| Compound | Symmetry | System | Functional | Result |
|---|---|---|---|---|
| TiSiO4 | R-3m | - | MACE-MPA-0 (machine-learned potential) | bulk modulus 110 GPa |
| PbSrCuO3 | Imm2 | on the lattice of BaSrCuO3 | PBE+rVV10L | density of states within about 0.2 eV of the Fermi level 0.125 states/eV per atom |